Calculated properties

harmonic transition-state theory on optB88-vdW//rev-vdW-DF2 gives the reaction HCOOH* → HCO* + OH* on Ru(0001) precovered with 1.3 dmpd per nm² (1.59 nm² cell, dmpd: 2,4-dimethylpentadienyl) (remark: the same calculation in rev-vdW-DF2 missed its lab check on clean surfaces' barriers) a log10 of the forward rate coefficient in s⁻¹ at 200 °C of 9.6, a log10 of the forward rate coefficient in s⁻¹ at 300 °C of 10.1 and a log10 of the forward rate coefficient in s⁻¹ at 400 °C of 10.4.
harmonic transition-state theory on RPBE//rev-vdW-DF2 gives *RhCl(PF3)2 → *Rh(PF3)2 + *Cl on CO*-precovered Rh(211), 7.3 CO* nm⁻² (1.78 nm² cell) (remark: it may split as it lands; may be too fast, as any rise to the separated fragments isn't counted) a log10 of the forward rate coefficient in s⁻¹ at 200 °C of 11.9, a log10 of the forward rate coefficient in s⁻¹ at 300 °C of 12.0 and a log10 of the forward rate coefficient in s⁻¹ at 400 °C of 12.0.